Computed values

crystal	symmetry	theory	hole mass (harmonic mean over directions) [m_e]
ordered In0.2Al0.8Sb	I-4, #82	DFT-LDA	0.151